Within r2SCAN, tetragonal AuReN₂ (P4₂/mmc, no. 131) is found to have a cell volume per atom of 15.5 Å^3/atom.
Within r2SCAN, LaIr2Ge2 (I4/mmm) is found to have a total magnetic moment per atom of 0.00 Bohr magnetons per atom.